DFT results

r2SCAN predicts that GaAl6P7 in R3m, rhombohedral (remark: doubtful: it includes the strain energy of another functional's geometry) has an enthalpy of formation of -0.7 eV/atom.
LDA gives CsPbBr3 in Amm2, orthorhombic an enthalpy of formation of -1.5 eV/atom.
PBE+D3(BJ) gives Zn3SiO5 in R3m, rhombohedral (remark: doubtful: it includes the strain energy of another functional's geometry) an enthalpy of formation of -1.7 eV/atom.
PW91 predicts that Sc2In2Al3N7 in Cm, monoclinic (remark: doubtful: it includes the strain energy of another functional's geometry) has an enthalpy of formation of -1.1 eV/atom.
optB86b-vdW predicts that Sn3Ge4S7 in C2/m, monoclinic (remark: doubtful: it includes the strain energy of another functional's geometry) has an enthalpy of formation of -0.5 eV/atom.
MACE-MPA-0 (machine-learned potential) predicts that Mg3S2Se in P3m1, trigonal has an enthalpy of formation of -1.4 eV/atom.
r2SCAN gives FeSnN2 in P3m1 (remark: doubtful: it includes the strain energy of another functional's geometry) an enthalpy of formation of 0.4 eV/atom.
PET-OMat-S (machine-learned potential) gives Y2Ga3AlN6 in P3m1, trigonal an enthalpy of formation of -0.7 eV/atom.
r2SCAN gives TiMnGa2 in Cmmm, orthorhombic (remark: doubtful: it includes the strain energy of another functional's geometry) an enthalpy of formation of -0.4 eV/atom.
RPBE predicts that ZrGeO4 in Pmma, orthorhombic has an enthalpy of formation of -2.3 eV/atom.
LDA gives Li2TaNbO6 in R-3, rhombohedral an enthalpy of formation of -3.1 eV/atom.
SevenNet-l3i5 (machine-learned potential) predicts that Pt2Pd2GeNi in Pmmm, orthorhombic has an enthalpy of formation of -0.1 eV/atom.